[DFT (r2SCAN)] Ba3SrSc2Ta2O12 (space group Pn-3m), (100) surface: surface energy = 1.23 J m-2
[DFT (r2SCAN)] NbZn2 (space group P63/mmc), (10-12) facet: surface energy = 2.19 J m-2
[DFT (r2SCAN)] BiGaO2 (space group R-3m), (01-12) facet: surface energy = 0.18 J m-2
[r²SCAN+rVV10] Cs3SbTe4 (space group Pnma), (101) facet (remark: perhaps lowered by a distortion): surface energy = 0.26 J m-2